hexagonal La₂O₃, Fe_La defect, charge +2, spin 7/2, about Cs symmetry, nucleus: La with 7 O at 2.34 to 2.72 Å, 3.41 Å from the atom with the most spin, mean of 2 alike
functional: DD-PBE0 on HSE06 geometries
remark: hardly checked against measurements for such a metal; the isotropic part lacks core polarization
isotropic ¹³⁹La hyperfine coupling a: 4.24 MHz
axial ¹³⁹La hyperfine coupling b (A∥ = a + 2b): 0.56 MHz

HfZrO4 (Pc), La on Zr's site next to interstitial H, polar orthorhombic phase, Hf and Zr in alternate (001) planes, charge -1, spin 1/2, about C1 symmetry, nucleus: La with 8 O at 2.21 to 2.93 Å and 1 H at 2.94 Å, part of the defect, 4.03 Å from the atom with the most spin
functional: r²SCAN on HSE06 geometries
remark: hardly checked against measurements for such a metal; this charge is never the stable one; the isotropic part lacks core polarization
isotropic ¹³⁹La hyperfine coupling a: -1.51 MHz
axial ¹³⁹La hyperfine coupling b (A∥ = a + 2b): 0.17 MHz

sapphire (Al₂O₃), Zr_Al-La_Al, charge +2, spin 1/2, about C1 symmetry, nucleus: La with 11 O at 2.13 to 3.07 Å, part of the defect, 4.13 Å from the atom with the most spin
functional: HSE
remark: the isotropic part lacks core polarization
isotropic ¹³⁹La hyperfine coupling a: 44.5 MHz
axial ¹³⁹La hyperfine coupling b (A∥ = a + 2b): 48.0 MHz

monoclinic ZrO₂ (P2₁/c), La_Zr-C_O, charge 0, spin 1/2, on the O site with 4 Zr at a mean 2.21 Å, about C1 symmetry, nucleus: La with 6 O at 2.25 to 2.46 Å and 1 C at 2.57 Å, part of the defect, 2.57 Å from the atom with the most spin
functional: PBEsol on HSE06 geometries
remark: the isotropic part lacks core polarization
isotropic ¹³⁹La hyperfine coupling a: 0.27 MHz
axial ¹³⁹La hyperfine coupling b (A∥ = a + 2b): 17.6 MHz

o-HfO₂ (Pca2₁), Ta_Hf-La_Hf, charge +1, spin 1/2, about C1 symmetry, nucleus: La with 8 O at 2.29 to 2.91 Å, part of the defect, 2.31 Å from the atom with the most spin
functional: r²SCAN on HSE06 geometries
remark: a lower, rearranged state exists; the electron may be partly the host's own; the isotropic part lacks core polarization
isotropic ¹³⁹La hyperfine coupling a: 137 MHz
axial ¹³⁹La hyperfine coupling b (A∥ = a + 2b): 49.6 MHz